Calculated properties

hexagonal CaIr3Ga2 intermetallic (No. 191) was studied in r2SCAN, where its volume-specific absorption cross-section σ_abs/V of a small sphere in H₂O (400–700 nm) equals 23 μm²/μm³ and its volume-specific absorption cross-section σ_abs/V of a small sphere in H₂O (700–1350 nm) equals 3.3 μm²/μm³.